Calculations on the reaction CH3CHC(O)CCHCHC* + O* → CH3CC(O)CCHCHC* + OH* on the Ir(111) surface with harmonic transition-state theory on rev-vdW-DF2 (remark: this method missed its lab check on barriers) yield a lg(kf/s⁻¹) at 200 °C, site-normalised, unit coverages of 1.3, a lg(kf/s⁻¹) at 300 °C, site-normalised, unit coverages of 3.4, a lg(kf/s⁻¹) at 400 °C, site-normalised, unit coverages of 4.9 and a log10 of the reverse rate constant in s⁻¹ at 300 °C, per site at unit coverages of 4.2.
Calculations on acid hydrolysis of the Si–N bond in SiH3-NHSiH3 (a cluster model of H-rich nitride or polysilazane) by H3O⁺ in aqueous solution (3 extra explicit H2O, [etchant] = 1 M, associative pathway) with PBE0-D3(BJ)/SMD//B3LYP-D4 (remark: this method missed its lab check; the change with temperature is unreliable; rough, as its top isn't a saddle; ωB97M-V's Si-N barriers are far below those from measured etch rates) yield a decadic logarithm of the Eyring–Polanyi rate per bond in s⁻¹ at 80 °C with etchant at 1 mol dm⁻³ of 6.0 and a decadic logarithm of the Eyring–Polanyi rate per bond in s⁻¹ at 160 °C with etchant at 1 mol dm⁻³ of 5.9.
With DFT-r2SCAN, we obtain for O interstitial at the 30° Shockley partial dislocation in cubic Si [Fd-3m] (Burgers vector 1/6⟨112⟩, line along ⟨110⟩, glide plane (111), core structure: glide set, with its core atoms paired along the line, one defect per 15.4 Å of line) a shortest interatomic distance to O at the core in charge state 0 of 1.64 Å, a net atomic charge of O at the dislocation core from Löwdin population analysis, charge state 0 of -0.80 e, a distance of the lowest-energy site from the dislocation core centre, charge state 0 of 2.7 Å and an excess Voronoi volume, in the undecorated dislocation core, of the lowest-energy site for defect charge 0 of 4.7 %.
Calculations on the gas-phase ion-pair formation e⁻ + CrS → Cr⁺ + S⁻ + e⁻ with ωB97M-V//ωB97X-D3(BJ) (remark: not checked against measurements; spin-contaminated) yield a minimum energy thermochemically required for the reaction at 0 K of 7.75 eV.
With DFT-r2SCAN, we obtain for a freestanding (111) thin film (t = 1.23 nm) of cubic CoSi2 [Fm-3m] (12 atomic planes, both surfaces ending in Si 0.77 Å above the adjacent Co plane as cut, ordered N overlayer adsorbed on the upper surface at 8.2 atoms nm⁻², current in the [10-1] direction at 300 K, from atomic-sphere projections) (remark: the adsorbed layer is unstable against desorbing as molecules) a ballistic conductance projected onto layer 12 from the top (Si), normalised to the total of 4.5 %.
With DFT-HSE06, we obtain for a C substitutional on Al in alpha-Al2O3 (charge 0, spin 1/2, about C3 symmetry, nucleus: Al with 6 O at 1.86 to 1.96 Å, 5.72 Å from the atom with the most spin, mean of 3 alike) (remark: the isotropic part lacks core polarization) a smallest-magnitude principal component of A(²⁷Al) of 1.86 MHz, a principal ²⁷Al hyperfine coupling of second-largest magnitude of 1.87 MHz and a ²⁷Al principal hyperfine constant Aii (largest in magnitude) of 2.50 MHz.
With transition-state theory with Eckart tunneling on PBE0-D3(BJ)//ωB97X-D3(BJ), we obtain for the gas-phase addition of HCl to MoO2Cl2 to form MoO(OH)Cl3 (remark: not checked against measurements; part of the path wasn't followed, so the barrier may be higher; may be far slower at low pressure) a log10(k∞/cm³ molecule⁻¹ s⁻¹) at 100 °C of -20.9, a log10(k∞/cm³ molecule⁻¹ s⁻¹) at 200 °C of -19.4, a log10(k∞/cm³ molecule⁻¹ s⁻¹) at 300 °C of -18.3 and a log10(k∞/cm³ molecule⁻¹ s⁻¹) at 400 °C of -17.5.
With RPBE//rev-vdW-DF2, we obtain for the reaction Mo(N(CH3)2)2* → Mo(CH3NCH2)(N(CH3)2)* + H* on Si-terminated tetragonal MoSi2(112) (remark: this method puts whole depositions too far uphill) a surface reaction energy ΔE, each adsorbate in its own cell of 0.17 eV.
With TASK on r2SCAN geometries, we obtain for β-Ga2O3 (C2/m) with Se on 2.78% of the O sites (1.6×10²¹ cm⁻³) (periodic array of neutral dopants, site beside 3 Ga (1 of them tetrahedral), at the undoped r2SCAN lattice, no spin-orbit coupling) (remark: not checked against measurements) an energy shift upon doping of the lowest component of the split valence band maximum of -0.136 eV, a spectral weight in the lowest-energy level arising from valence band edge splitting of 54 %, a dopant-induced energy shift of the second-lowest-lying state split from the valence-band edge of -0.084 eV, a spectral weight in the next-to-lowest level arising from valence band edge splitting of 17 %, a shift on doping of the third-lowest level into which the valence band edge splits of 0.857 eV and a spectral weight of the third-lowest level into which the valence band edge splits of 15 %.
With ωB97M-V//PBE0-D3(BJ), we obtain for the gas-phase reaction SiCl2F2 → SiClF2 + Cl a ΔH_rxn at 298 K of 486.7 kJ/mol.
With r2SCAN with semicore states, we obtain for a Ga atom (bonded to 4 O at 1.79 to 1.89 Å) in amorphous mixed oxide of indium, gallium and zinc in the atomic proportions 1:1:4 (sample 3, generated by quenching, no defect introduced) (remark: such values missed their lab check; a learned potential made the glass; the sign means little, as η is near 1) a C_Q(⁷¹Ga) of 11.9 MHz.
Calculations on the gas-phase reaction BH2(nPr) → BH + C3H8 with r2SCAN-D4//PBE0-D3(BJ) (remark: not checked against measurements; the saddle lies below the separated products) yield a Δ‡H at 298 K (one step) of 371.9 kJ/mol.
With PBE0-D3(BJ)//ωB97X-D3(BJ), we obtain for gaseous CrO3 (name: chromium trioxide) (remark: the double hybrid and the other functionals disagree) an adiabatic ionisation potential (AIP) of 11.32 eV.
With r2SCAN + Boltzmann transport with a constant relaxation time, we obtain for orthorhombic OsB2 [Pmmn] (r2SCAN-optimized geometry with lattice parameters a < c < b) (remark: this method missed its lab check on Hall coefficients for a constant mean free path; the mean Hall coefficient's sign depends on the scattering that is assumed) an initial slope dρ_H/dB of the ordinary Hall resistivity for B ∥ a at 295 K (negative if electron-like) of 0.607 ×10⁻¹⁰ m³/C, an ordinary RH (B ∥ b, B → 0, 295 K) of 0.489 ×10⁻¹⁰ m³/C, a low-field ordinary Hall coefficient RH at 295 K for B ∥ c of 3.56 ×10⁻¹⁰ m³/C and a low-field ordinary Hall constant at 295 K, averaged over field directions (positive if hole-like) of 1.55 ×10⁻¹⁰ m³/C.
With HSE06-D3(BJ)//r2SCAN+rVV10, we obtain for the etch step (*N)3SiF + HF(g) + HF(g) → (*N)2SiF2 + *NH + HF(g) (HF breaking the Si-N back bond, with a second HF as the proton's relay) on a-Si3N4 with 4.3 NH2/nm² and 4.3 NH/nm² (attack on the 1.74 Å bond of the Si with pre-reaction bonds to F (1.61 Å) and N (1.74, 1.74, 1.75 Å), in a cell of 1.16 nm²) (remark: one patch of a glass that a learned potential made; one site of one small amorphous model; the surface is metastable, as it has a lower form) a calculated electronic gap of the starting thin slab model, counting surface states of 4.51 eV, a highest occupied level of the slab relative to the vacuum level before reaction of -5.37 eV and an energy of the lowest unoccupied state of the initial slab, referenced to vacuum of -0.86 eV.
With RPBE, we obtain for a pseudomorphic Ag overlayer on Hf(0001) (remark: the same calculation in r2SCAN+rVV10 missed its lab check on wetting; the slab's magnetism may be an artefact) a ΔE per atom for adding monolayer 1 from unstrained bulk metal (< 0 for wetting) of -0.55 eV, a per-atom energy of added monolayer 2 with the unstrained bulk metal as zero of 0.09 eV, a per-atom energy of added monolayer 3 with the unstrained bulk metal as zero of 0.13 eV, a Δγ = (EML/sub − E_sub − N E_bulk)/A of -0.98 J/m^2, an adsorption energy per atom of the first monolayer, free-atom reference (positive = exothermic) of 2.57 eV and an energy cost per atom of placing the first monolayer in the second layer, with the substrate's top layer above it of 1.02 eV.
Calculations on an oxygen–zirconium divacancy in zircon (ZrSiO4) (charge -2, atom: O with 1 Si at 1.59 Å and 1 Zr at 2.07 Å, 2.2 Å from the defect) with r2SCAN ΔSCF (remark: such values missed their lab check) yield an O 1s core-level shift relative to the perfect crystal of -1.82 eV, an O 1s BE shift due to initial-state effects, relative to the perfect lattice of -1.85 eV and a screening contribution to the O 1s binding-energy shift with respect to the pristine crystal of 0.03 eV.
Calculations on the gas-phase reaction AgCl(PMe3) → AgCl + PMe3 with a collision-limit estimate on PBE0-D3(BJ) (remark: not checked against measurements) yield an upper bound on log10(k∞/s⁻¹) at 200 °C of -2.7, an upper bound on log10(k∞/s⁻¹) at 300 °C of 0.8 and an upper bound on log10(k∞/s⁻¹) at 400 °C of 3.3.
Calculations on a pair of neutral Mg and Cs atoms in vacuum (b = 0 trajectory on the lowest electronic state found, as a function of relative translational energy) with scalar-relativistic r2SCAN (remark: not checked against measurements) yield a minimum internuclear distance at a collision energy of 1000 eV of 0.540 Å and a minimum internuclear distance at a collision energy of 3000 eV of 0.3615 Å.
With r2SCAN+rVV10, we obtain for monoclinic (P21/c) ZrO2 with Ti on 6.25% of the cation sites (clamped to the polar phase's (111) plane at -2% biaxial strain, in its own lowest orientation, one quasi-random Zr30Ti2O64 cell) (remark: not checked against measurements; the monoclinic phase is strongly distorted) an energy difference from the polar Pca2_1 film, E − E_film(Pca2_1) of -4.7 meV per formula unit.
With DFT-r2SCAN, we obtain for an O atom (bonded to 1 In, 1 Ga and 1 Zn; 3.08 Å from the defect) at an O vacancy holding one H (charge -1; as H on metal; the missing O was bonded to 1 In and 3 Zn; nearest metals Zn at 1.7 Å, Zn at 1.9 Å, Zn at 2.6 Å, In at 3.1 Å and Ga at 3.3 Å) in InGaZnO4 in the amorphous phase (remark: not checked against measurements; a learned potential made the glass; metals trap two of the electrons, and in HSE06 such forms are almost never as stable as charge +1; without the cell's charged background, about 0.2 eV higher per unit of positive charge; with the core hole its sign may differ) an O 1s BE shift (initial state only) vs. mean O BE of the defect-free film of -0.19 eV and an initial-state O 1s core-level binding energy shift relative to the same atom in the defect-free structure of 0.09 eV.
Calculations on the gas-phase dissociative ionization e⁻ + SnHEt3 → SnEt3 + H⁺ + 2 e⁻ with B2GP-PLYP-D3(BJ)//ωB97X-D3(BJ) (remark: not checked against measurements) yield a minimum energy thermochemically required for the reaction at 0 K of 16.70 eV.
Calculations on (0001)-oriented α-quartz SiO2 taken from a bare surface of siloxane bridges to a loading of 7.0 adsorbed HCl per nm² (surface area of 1.44 nm² per cell) with RPBE//r2SCAN+rVV10 (remark: a rebuilt layer, which a real surface needn't reach) yield a vacuum level shift relative to the unmodified surface, referenced to the electrostatic potential deep in the slab of -0.46 eV.
With rev-vdW-DF2, we obtain for the reaction RuH(PF2)(PF3)2* → RuH(PF3)2* + PF2* on Ru(0001) (remark: this method puts whole depositions too far uphill; a bond is so stretched that an adsorbate may be little more than its pieces; a ligand is bound by another atom than usual) a surface reaction energy ΔE, each adsorbate in its own cell of 0.38 eV.